Calculated properties

α-quartz SiO2(10-10) with 7.6 × 10¹⁴ vicinal silanols cm⁻², etch step (*O)3Si(OH) + HF(g) + H2O(g) → (*O)3SiF + H2O(g) + H2O(g) (HF replacing OH, with H2O as the proton's relay), 1.31 nm² slab model
functional: HSE06-D3(BJ)//r2SCAN+rVV10 with a ωB97M-V cluster correction
remark: r2SCAN+rVV10 missed its lab check on barriers; the saddle may be that of another motion
energy barrier from the adsorbed reactants to the transition state: 1.27 eV
relative TS energy (separated reactants = 0): 0.02 eV
reverse barrier from the adsorbed products: 1.35 eV
overall reaction barrier, taken as the greatest climb from any state to a later one on the energy profile including desorption: 1.38 eV

hydrogen-terminated germanium (111) with one Ge-H bond per top-layer atom, etch step (*Ge)2GeF2 → the surface without it + GeF2(g) (GeF2 leaving; once the site has reacted with 1 HF), 1.25 nm² slab model
functional: r2SCAN+rVV10
remark: this method missed its lab check on barriers; the products lie above the transition state; the saddle covers only part of the step; the saddle may be that of another motion
activation barrier: 1.55 eV
overall reaction barrier, taken as the greatest climb from any state to a later one on the energy profile including desorption: 2.20 eV